First-principles data

Q: What does PET-OMat-S+D3(BJ) (machine-learned potential) give for BeCd₂Se₃ (P3m1, no. 156)?
A: The volume per atom is 24.4 A^3/atom.